| Compound | Symmetry | System | Functional | Remark | Result |
|---|---|---|---|---|---|
| HfO8Sn3 | #47 | substitutional Zr impurity at the Sn site (site 2 of 3), 1 in every 6 substituted | PBEsol | - | ΔE_sub -4.9 eV |
| wurtzite CdSe(10-10) surface | #186 | slab thickness = 14.8 Å | LAK | doubtful: it includes the strain energy of another functional's geometry | surface energy γ 0.3 J/m² |